{"formula": "rhombohedral GaAlPAs", "sg": "R3m", "xc": "DFT-r2SCAN", "lattice constant a [Å]": 3.935, "lattice constant c [Å]": 19.29}
{"formula": "LaRu4P12", "sg": "Im-3", "case": "Mn substituting for Ru, 1 in 8", "xc": "DFT-r2SCAN", "lattice constant a [Å]": 8.088, "mean distance from the doped site to its 6 nearest neighbours [Å]": 2.383, "change in volume per atom [%]": 0.104}
{"formula": "rock-salt HgTe", "sg": "Fm-3m", "xc": "DFT (LDA)", "lattice constant a [Å]": 5.958, "density [g/cm³]": 10.31, "mean distance to the nearest neighbour [Å]": 2.979, "mean distance from Hg to its 6 nearest neighbours [Å]": 2.979, "measured": "HgTe (coloradoite, F-43m): density 8.0855 g/cm³ (X-ray)"}
{"formula": "trigonal WMo3S7Se", "sg": "P3m1", "case": "chlorine substitutional on sulfur (site 2 of 7), 1 in 28", "xc": "PBE+D3(BJ)", "lattice constant a [Å]": 3.163, "lattice constant c [Å]": 24.34, "mean distance from the doped site to its 3 nearest neighbours [Å]": 2.509, "change in volume per atom [%]": -0.267}